Simulation summary

Q: What does r2SCAN meta-GGA give for an Y-for-Ba substitution (Y_Ba) in barium lanthanum ruthenium oxide (Ba2LaRuO6) (#2) (1 in 6) (remark: not the ground state)?
A: The total spin magnetic moment of the cell is 8 μB.